Calculated properties

compound	space group	theory	remark	formation energy [eV per atom]
tetragonal NiCo$_4$	I4/mmm	PBEsol	-	0.01
Cd3ZnS3Te	P3m1	SevenNet-0+D3(BJ) (machine-learned potential)	-	-0.58
rhombohedral CsRb$_2$Au$_3$Sb$_2$	R$\bar{3}$m	PBEsol	-	-0.44
hexagonal ordered Cs$_2$NaSb$_{0.5}$P$_{0.5}$	P$\bar{6}$m2	PBEsol	-	-0.33
cubic LiNbOsSn	F$\bar{4}$3m	RPA@r2SCAN	doubtful: it includes the strain energy of another functional's geometry	-0.37
trigonal IrAgCu$_2$Ga$_4$	P3m1	r2SCAN	-	-0.15
Ru3PtNi2	Cmmm	PBEsol	-	0.15
tetragonal NpTe$_2$	P4/nmm	mBEEF	doubtful: it includes the strain energy of another functional's geometry	-0.49